When tetragonal Nb5Fe in P4/mmm, no. 123 ((001)-plane biaxial strain: +0.8%) is calculated with TASK, the density of states within about 0.2 eV of the Fermi level is 0.961 states/eV per atom, the spin polarisation near the Fermi level is 10.19 % and the largest spin moment on one atom is 2.622 μB.